Calculated properties

With r2SCAN-D4//ωB97X-D3(BJ), we obtain for the gas-phase ion-pair formation e⁻ + SeMe(iPr) → SeMe⁻ + iPr⁺ + e⁻ (remark: not checked against measurements) a thermochemical onset at 0 K of 8.05 eV. Calculations on the electron-impact fragmentation of OsF5 gas into the cation OsF4⁺ and the atomic anion F⁻ with PBE0-D3(BJ)//ωB97X-D3(BJ) (remark: not checked against measurements; a ground state's spin is unsure) yield a thermochemical onset at 0 K of 11.02 eV. Calculations on the gas-phase dissociative electron attachment e⁻ + PHMe → PH⁻ + CH3 with CCSD(T)//ωB97X-D3(BJ) (remark: not checked against measurements) yield a thermochemical onset at 0 K of 1.83 eV. With PBE0-D3(BJ)//ωB97X-D3(BJ), we obtain for the gas-phase dissociative ionization e⁻ + IrOBr3 → IrBr3 + O⁺ + 2 e⁻ (remark: not checked against measurements) a thermochemical onset at 0 K of 17.73 eV. Calculations on the ReO3⁺ + NH2 + 2e⁻ channel in electron ionization of gas-phase ReO3(NH2) with r2SCAN-D4//ωB97X-D3(BJ) (remark: not checked against measurements) yield a thermochemical onset at 0 K of 14.50 eV. Calculations on the electron-impact fragmentation of PbH2 gas into the cation PbH⁺ and the atomic anion H⁻ with B2GP-PLYP-D3(BJ)//ωB97X-D3(BJ) (remark: not checked against measurements) yield a thermochemical onset at 0 K of 8.79 eV. With PBE0-D3(BJ)//ωB97X-D3(BJ), we obtain for the gas-phase dissociative ionization e⁻ + MgCpH → MgH⁺ + Cp + 2 e⁻ (remark: not checked against measurements) a thermochemical onset at 0 K of 10.60 eV. With PBE0-D3(BJ)//ωB97X-D3(BJ), we obtain for the gas-phase electron-impact dissociative ionization SiH2F + e⁻ → H⁺ + SiHF + 2e⁻ (remark: not checked against measurements) a thermochemical onset at 0 K of 16.19 eV. Calculations on Ni(CO)(N2)⁻ formation from gaseous Ni(CO)2(N2) by electron-induced dipolar dissociation with loss of CO⁺ with ωB97M-V//ωB97X-D3(BJ) (remark: not checked against measurements; the double hybrid and the other functionals disagree) yield a thermochemical onset at 0 K of 15.12 eV. Calculations on the C(OH) + O⁻ channel of DEA to gaseous HOCO (parent molecule: hydroxyformyl radical) with B2GP-PLYP-D3(BJ)//ωB97X-D3(BJ) (remark: not checked against measurements) yield a thermochemical onset at 0 K of 5.19 eV. Calculations on the gas-phase dissociative ionization e⁻ + Pd(acac)2 → Pd(acac)⁺ + acac + 2 e⁻ (acac: acetylacetonato) with B2GP-PLYP-D3(BJ)//ωB97X-D3(BJ) (remark: not checked against measurements) yield a thermochemical onset at 0 K of 11.12 eV. With B2GP-PLYP-D3(BJ)//ωB97X-D3(BJ), we obtain for the gas-phase dissociative electron attachment e⁻ + SeMe(iPr) → Se(iPr)⁻ + CH3 (remark: not checked against measurements) a thermochemical onset at 0 K of 0.76 eV. With CCSD(T)//ωB97X-D3(BJ), we obtain for the gas-phase dissociative ionization e⁻ + MoO2(OMe)2 → MoO2(OMe)⁺ + OCH3 + 2 e⁻ (remark: not checked against measurements; some of this molecule's thresholds have a large triples correction) a thermochemical onset at 0 K of 12.74 eV. Calculations on the gas-phase ion-pair formation e⁻ + NMe2Pr → CH3NCH2CH2CH3⁺ (rearranged) + CH3⁻ + e⁻ (parent molecule: N,N-dimethylpropylamine) with PBE0-D3(BJ)//ωB97X-D3(BJ) (remark: not checked against measurements) yield a thermochemical onset at 0 K of 8.35 eV. Calculations on the gas-phase dissociative ionization e⁻ + BCl3(NMe3) → BCl2(NMe3)⁺ + Cl + 2 e⁻ with B2GP-PLYP-D3(BJ)//ωB97X-D3(BJ) (remark: not checked against measurements) yield a thermochemical onset at 0 K of 9.99 eV. With PBE0-D3(BJ)//ωB97X-D3(BJ), we obtain for the gas-phase dissociative ionization e⁻ + NiCpF → NiF + Cp⁺ + 2 e⁻ (remark: not checked against measurements) a thermochemical onset at 0 K of 11.95 eV. Calculations on the gas-phase ion-pair formation e⁻ + TiPhCl3 → TiPhCl2⁺ (rearranged) + Cl⁻ + e⁻ with PBE0-D3(BJ)//ωB97X-D3(BJ) (remark: not checked against measurements) yield a thermochemical onset at 0 K of 8.11 eV. With B2GP-PLYP-D3(BJ)//ωB97X-D3(BJ), we obtain for the gas-phase electron-impact dissociative ionization GaCl2(NH2) + e⁻ → Cl⁺ + GaCl(NH2) + 2e⁻ (remark: not checked against measurements) a thermochemical onset at 0 K of 17.21 eV. With r2SCAN-D4//ωB97X-D3(BJ), we obtain for the reaction GeH2(NH2)(g) + e⁻ → GeH2(g) + NH2⁻(g) (remark: not checked against measurements) a thermochemical onset at 0 K of 2.11 eV. With B2GP-PLYP-D3(BJ)//ωB97X-D3(BJ), we obtain for the gas-phase dissociative ionization e⁻ + TaCl4(acac) → TaCl4 + acac⁺ (rearranged) + 2 e⁻ (acac: acetylacetonato) (remark: not checked against measurements) a thermochemical onset at 0 K of 12.95 eV. Calculations on the gas-phase dissociative electron attachment e⁻ + Sb(vinyl) → Sb⁻ + C2H3 with PBE0-D3(BJ)//ωB97X-D3(BJ) (remark: not checked against measurements) yield a thermochemical onset at 0 K of 1.46 eV. Calculations on Cl atom elimination from GaCl3(AsH3) upon gas-phase electron capture to leave the GaCl2(AsH3)⁻ anion with PBE0-D3(BJ)//ωB97X-D3(BJ) (remark: not checked against measurements) yield a thermochemical onset at 0 K of 1.50 eV. Calculations on dissociative ionization of gaseous TiH3Cl by electron impact to give rearranged TiH3⁺, neutral Cl and 2 outgoing electrons with B2GP-PLYP-D3(BJ)//ωB97X-D3(BJ) (remark: not checked against measurements) yield a thermochemical onset at 0 K of 11.50 eV. With CCSD(T)//ωB97X-D3(BJ), we obtain for the fragmentation of an isolated Sn(SH)4 molecule into Sn(SH)3⁻ and SH upon electron attachment (remark: not checked against measurements) a thermochemical onset at 0 K of -0.29 eV. With B2GP-PLYP-D3(BJ)//ωB97X-D3(BJ), we obtain for the gas-phase ion-pair formation e⁻ + Cu(acac)(NCMe) → Cu(NCMe)⁺ + acac⁻ + e⁻ (NCMe: acetonitrile, acac: acetylacetonato) (remark: not checked against measurements) a thermochemical onset at 0 K of 7.05 eV. With ωB97M-V//ωB97X-D3(BJ), we obtain for the gas-phase dissociative ionization e⁻ + BMe(NH2) → BMe + NH2⁺ + 2 e⁻ (remark: not checked against measurements) a thermochemical onset at 0 K of 15.60 eV. With CCSD(T)//ωB97X-D3(BJ), we obtain for the reaction Hf(OH)3(g) + e⁻ → Hf(OH)2(g) + OH⁻(g) (remark: not checked against measurements) a thermochemical onset at 0 K of 3.56 eV. With r2SCAN-D4//ωB97X-D3(BJ), we obtain for the PCl2 + O⁻ channel of DEA to gaseous POCl2 (remark: not checked against measurements) a thermochemical onset at 0 K of 3.52 eV. Calculations on the gas-phase ion-pair formation e⁻ + SnHCl → SnCl⁺ + H⁻ + e⁻ with PBE0-D3(BJ)//ωB97X-D3(BJ) (remark: not checked against measurements) yield a thermochemical onset at 0 K of 9.03 eV. Calculations on Br atom elimination from RhBr4 upon gas-phase electron capture to leave the RhBr3⁻ anion with r2SCAN-D4//ωB97X-D3(BJ) (remark: not checked against measurements; a ground state's spin is unsure) yield a thermochemical onset at 0 K of -1.80 eV. With CCSD(T)//ωB97X-D3(BJ), we obtain for the gas-phase ion-pair formation e⁻ + SiCl(OMe)2 → SiCl(OMe)⁻ + OCH3⁺ (rearranged) + e⁻ (remark: not checked against measurements) a thermochemical onset at 0 K of 9.62 eV. Calculations on the gas-phase electron-impact dissociative ionization CFBr2 + e⁻ → Br⁺ + CFBr + 2e⁻ with ωB97M-V//ωB97X-D3(BJ) (remark: not checked against measurements) yield a thermochemical onset at 0 K of 13.51 eV.